Computed values

According to r2SCAN+rVV10 and r2SCAN, monoclinic Sr6TeSe2S3 [C2/m, No. 12] has a strongest infrared line of 169 cm-1, a strongest infrared line's intensity of 589 km/mol, a total infrared intensity of 3272 km/mol and a highest polar longitudinal frequency of 264 cm-1. At the r2SCAN level, LiPr2(CN2)2F3 [C2/c] shows a strongest infrared line of 2074 cm-1, a strongest infrared line's intensity of 6949 km/mol, a total infrared intensity of 10958 km/mol and a highest polar longitudinal frequency of 2197 cm-1. According to r2SCAN+rVV10 and r2SCAN, tetragonal RuBi4I2 (ruthenium bismuth iodide) [I4/m, No. 87] has a strongest infrared line of 184 cm-1, a strongest infrared line's intensity of 709 km/mol, a total infrared intensity of 1272 km/mol and a highest polar longitudinal frequency of 217 cm-1. According to r2SCAN, trigonal La6ZnGe2S14 [P3, No. 143] has a strongest infrared line of 253 cm-1, a strongest infrared line's intensity of 2477 km/mol, a total infrared intensity of 11078 km/mol and a highest polar longitudinal frequency of 436 cm-1. According to r2SCAN+U and HSE06, spiroffite (Mn2Te3O8) has a strongest infrared line of 693 cm-1, a strongest infrared line's intensity of 1215 km/mol, a total infrared intensity of 9277 km/mol and a highest polar longitudinal frequency of 768 cm-1. At the r2SCAN+rVV10 and r2SCAN level, brucite Mg(OH)2 [P-3m1] shows a strongest infrared line of 410 cm-1, a strongest infrared line's intensity of 1081 km/mol, a total infrared intensity of 2200 km/mol and a highest polar longitudinal frequency of 3844 cm-1. At the r2SCAN and HSE06 level, triclinic La2CrO2Se2 [P-1, No. 2] shows a strongest infrared line of 339 cm-1, a strongest infrared line's intensity of 1322 km/mol, a total infrared intensity of 4596 km/mol and a highest polar longitudinal frequency of 542 cm-1. According to r2SCAN, leonardsenite (MgAlF5·2H2O) has a strongest infrared line of 3668 cm-1, a strongest infrared line's intensity of 1659 km/mol, a total infrared intensity of 6308 km/mol and a highest polar longitudinal frequency of 3716 cm-1.